DFT results

With r2SCAN+rVV10, we obtain for the reaction CCTBA → CO* + C11H10Co2O5* (dissociative adsorption) on bare Al(111) (1.10 nm² cell) a Co-C distance at the transition state (a bond that the reaction breaks) of 3.02 Å and a lower bound on the transition state's imaginary frequency of 57 cm-1.